Simulation summary

We ran r2SCAN meta-GGA on La3ZnGa2 (P4/mmm, No. 123) and found that its mean atomic volume is 26.8 Å3/atom.